Simulation summary

Calculations on Hg6CdZn3S4Te6 (space group Pm, #6) with r2SCAN (remark: doubtful: the cell and its end members may not have kept one structure) yield an energy of mixing from Cd2Hg3S2Te3 and Zn2Hg3S2Te3 in the R3m structure of 11.68 meV/atom.